Calculated properties

crystal; system; method; remark; C_Q(¹⁷O) [MHz]
low-density non-crystalline InGaZnO4 (mass density 5.53 g/cm³); "O atom (bonded to 1 Ga and 2 Zn; 2.98 Å from the defect) at interstitial H (charge -1; as H on metal; nearest metals Zn at 1.7 Å, Zn at 1.7 Å, Ga at 3.3 Å, Zn at 3.5 Å and In at 3.7 Å)"; HSE06 on r²SCAN geometries; "such values missed their lab check; a learned potential made the glass; usually not the lowest form at this charge"; 4.85